Simulation summary

trigonal KCaScCl6 (P-31c, no. 163) by r2SCAN+rVV10 => E_f -2.58 eV atom⁻¹
cubic Na8GeP4 (Fd-3m, no. 227) by DFT-r2SCAN => E_f -0.49 eV atom⁻¹
ZrTi3N (Pm-3m) by DFT-r2SCAN => E_f -0.75 eV atom⁻¹
monoclinic C5H8N4O3 (P2_1, no. 4) by r2SCAN+rVV10 => E_f -0.26 eV atom⁻¹
orthorhombic Ba6IrPd2 (Pnnm, no. 58) by DFT-r2SCAN => E_f -0.37 eV atom⁻¹
MgCu8 (I4/mmm) by DFT-r2SCAN => E_f -0.01 eV atom⁻¹
Ba4Mg3Au2 (C2/m) by DFT-r2SCAN => E_f -0.37 eV atom⁻¹
cubic Ba3SrMg (Pm-3m, no. 221) by DFT-r2SCAN => E_f 0.04 eV atom⁻¹
orthorhombic NbIrZn (Cmcm, no. 63) by DFT-r2SCAN => E_f -0.48 eV atom⁻¹
tetragonal Zr6TiNb (I4/mmm, no. 139) by DFT-r2SCAN => E_f 0.09 eV atom⁻¹
monoclinic KBeH3 (P2_1/c, no. 14) by DFT-r2SCAN => E_f -0.32 eV atom⁻¹
rhombohedral Fr4HgAs2 (R-3m, no. 166) by r2SCAN+rVV10 => E_f -0.52 eV atom⁻¹